First-principles data

tetragonal Co2PtAl (I4/mmm); PET-OMat-S (machine-learned potential); lowest optical phonon at the zone centre (negative if imaginary) 141.8 cm⁻¹
monoclinic RuNiSi2 (P21); PBE; lowest optical phonon at the zone centre (negative if imaginary) 133.6 cm⁻¹
GaAl2NAs2 (Imm2); PET-OMAD-S (machine-learned potential); lowest optical phonon at the zone centre (negative if imaginary) 90.58 cm⁻¹
Pd2LiBi (P4/mmm); PET-OMat-S (machine-learned potential); lowest optical phonon at the zone centre (negative if imaginary) 82.35 cm⁻¹
trigonal NaCuCl2 (P3m1); PET-OMAD-S+D3(BJ) (machine-learned potential); lowest optical phonon at the zone centre (negative if imaginary) 24.76 cm⁻¹
tetragonal Pb4SnS3Te2 (I4mm); PBE; lowest optical phonon at the zone centre (negative if imaginary) -58.42 cm⁻¹
orthorhombic WVO4 (Cmmm); PET-OMat-S (machine-learned potential) (remark: doubtful: it relaxed to a cell whose proportions differ from the given one's by over 8%); lowest optical phonon at the zone centre (negative if imaginary) 152.3 cm⁻¹
rhombohedral Y2PtPdBi2 (R3m); PBEsol; lowest optical phonon at the zone centre (negative if imaginary) 65.09 cm⁻¹